Simulation summary

Calculations on InxGa1−xAs (x = 0.5)/AlAs1−xSbx (x = 0.4375) on InP(001) with HSE06 + SOC yield a ΔEc (AlAs0.5625Sb0.4375 relative to In0.5Ga0.5As) of 0.801 eV, a ΔEv (In0.5Ga0.5As relative to AlAs0.5625Sb0.4375) of 0.100 eV, a calculated bandgap of In0.5Ga0.5As of 0.652 eV and a calculated bandgap of AlAs0.5625Sb0.4375 of 1.55 eV.